First-principles data

Crystal; Symmetry; Theory; Result
LiYbBi; Pnma; r²SCAN+rVV10; "interband ε2 at 0.5 eV 10; interband ε2 at 0.75 eV 10; interband ε2 at 1 eV 6.8; interband ε2 at 1.25 eV 6.8; interband ε2 at 1.5 eV 4.5; interband ε2 at 2 eV 5.1"
Nb₄ZnB; P4/mcc; DFT-r2SCAN; "interband ε2 at 0.5 eV 63; interband ε2 at 0.75 eV 51; interband ε2 at 1 eV 49; interband ε2 at 1.25 eV 40; interband ε2 at 1.5 eV 37; interband ε2 at 2 eV 28"
Ta₃NbPt; P2₁/m; DFT-r2SCAN; "interband ε2 at 0.5 eV 130; interband ε2 at 0.75 eV 86; interband ε2 at 1 eV 54; interband ε2 at 1.25 eV 41; interband ε2 at 1.5 eV 33; interband ε2 at 2 eV 26"
Cu5AuGe; Cmmm; DFT-r2SCAN; "interband ε2 at 0.5 eV 57; interband ε2 at 0.75 eV 61; interband ε2 at 1 eV 36; interband ε2 at 1.25 eV 23; interband ε2 at 1.5 eV 19; interband ε2 at 2 eV 13"
AgGa₈Al₂; P4/mmm; DFT-r2SCAN; "interband ε2 at 0.5 eV 148; interband ε2 at 0.75 eV 106; interband ε2 at 1 eV 91; interband ε2 at 1.25 eV 81; interband ε2 at 1.5 eV 68; interband ε2 at 2 eV 27"
La₂Au₃Ge; Pmm2; DFT-r2SCAN; "interband ε2 at 3 eV 9.0; interband ε2 at 5 eV 7.7"
Sr2SnBi2; P4/mbm; r²SCAN+rVV10; "interband ε2 at 0.5 eV 19; interband ε2 at 0.75 eV 15; interband ε2 at 1 eV 18; interband ε2 at 1.25 eV 20; interband ε2 at 1.5 eV 21; interband ε2 at 2 eV 14"
ZrNi₂Pt; Cmcm; DFT-r2SCAN; "interband ε2 at 3 eV 21; interband ε2 at 5 eV 10"
Y₄Mg₃Cu; P4/mmm; DFT-r2SCAN; "interband ε2 at 0.5 eV 50; interband ε2 at 0.75 eV 31; interband ε2 at 1 eV 25; interband ε2 at 1.25 eV 21; interband ε2 at 1.5 eV 19; interband ε2 at 2 eV 14"
SrIr₂Zn₅; Immm; DFT-r2SCAN; "interband ε2 at 0.5 eV 65; interband ε2 at 0.75 eV 29; interband ε2 at 1 eV 18; interband ε2 at 1.25 eV 16; interband ε2 at 1.5 eV 19; interband ε2 at 2 eV 17"
Ni₉AlSi₂; P4/mmm; DFT-r2SCAN; "interband ε2 at 0.5 eV 25; interband ε2 at 0.75 eV 56; interband ε2 at 1 eV 75; interband ε2 at 1.25 eV 69; interband ε2 at 1.5 eV 51; interband ε2 at 2 eV 27"
Mg₁₂In₃Bi; P4/mmm; DFT-r2SCAN; "interband ε2 at 0.5 eV 76; interband ε2 at 0.75 eV 36; interband ε2 at 1 eV 46; interband ε2 at 1.25 eV 41; interband ε2 at 1.5 eV 37; interband ε2 at 2 eV 21"
Sc₂Mg₃Cu₄; P-3m1; DFT-r2SCAN; "interband ε2 at 3 eV 9.1; interband ε2 at 5 eV 8.1"
Ba₃La₃MgSe₈; R-3m; r²SCAN+rVV10; "interband ε2 at 3 eV 1.3; interband ε2 at 5 eV 6.0"
ZrCrB; P4/nmm; DFT-r2SCAN; "interband ε2 at 3 eV 18; interband ε2 at 5 eV 9.4"
Co₂AuTe₄; Fd-3m; DFT-r2SCAN; "interband ε2 at 0.5 eV 1.2; interband ε2 at 0.75 eV 23; interband ε2 at 1 eV 28; interband ε2 at 1.25 eV 17; interband ε2 at 1.5 eV 17; interband ε2 at 2 eV 15"